DFT results

IrSbTe (space group P2_1/c) | r2SCAN | mean Bader atomic volume of iridium 21.5 Å^3 | mean Bader atomic volume of antimony 22.4 Å^3 | mean Bader atomic volume of tellurium 25.8 Å^3
Rh4Ir3Cu (space group C2/m) | r2SCAN | electronic DOS at the Fermi energy 0.76 per eV per atom
FeAl6Ge2 (space group P-62m) | r2SCAN | closest Fe–Al contact distance 2.46 Å | closest Al–Ge contact distance 2.58 Å
Yb3Sn5 (space group Cmcm) | r2SCAN | R at λ = 450 nm 60 % | R at λ = 550 nm 64 % | R at λ = 633 nm 63 % | R at λ = 650 nm 63 %